Calculated properties

r2SCAN with semicore states gives an O atom (bonded to 2 In and 1 Ga at 1.83 to 2.10 Å) in non-crystalline In-Ga oxide of metal composition In:Ga = 1:1 (defect-free, quenched sample 6) (remark: such values missed their lab check; a learned potential made the glass) a C_Q (e²qQ/h) of ¹⁷O of 4.20 MHz.

HSE06 ΔSCF on r2SCAN geometries predicts that an O atom (neighbours Ga at 1.83 Å (which has 4 O), Ga at 1.90 Å (4 O), Zn at 1.98 Å (4 O); 3.75 Å from the defect) at an O vacancy (charge 0; the missing O was bonded to 2 Ga and 2 Zn; nearest metals Ga at 1.2 Å, Ga at 1.6 Å, Zn at 2.4 Å, Zn at 2.4 Å and Zn at 3.4 Å) in non-crystalline Ga-Zn oxide of metal composition Ga:Zn = 1:1 (remark: not checked against measurements; a learned potential made the glass) has an EB(O 1s) − ⟨EB(O 1s, defect-free film)⟩ of -0.28 eV.